Simulation summary

Compound; System; Theory; Remark; Log10 of the net rate per site in s⁻¹, ignoring competing reactions (150 °C); Log10 of the net rate per site in s⁻¹, ignoring competing reactions (250 °C); Log10 of the net rate per site in s⁻¹, ignoring competing reactions (350 °C)
a-SiO2 (4.1 OH/nm²); "reaction [C2H3O2]* + HfCp2Cl2 → Cl* + [C2H3O2]Hf(C5H5)2Cl (HfCp2Cl2 = dichlorobis(cyclopentadienyl)hafnium) at a full inhibitor layer of acetic acid (bound by AcOH + OH* → C2H3O2* + H2O; 3.4 per nm²), less one molecule per cell,, 1.45 nm² cell, gas at 10 Pa"; transition-state theory on r2SCAN+rVV10; "not checked against measurements; one patch of a glass that a learned potential made; the slab has a lower form; with estimated vibrations"; -20.0; -16.6; -14.3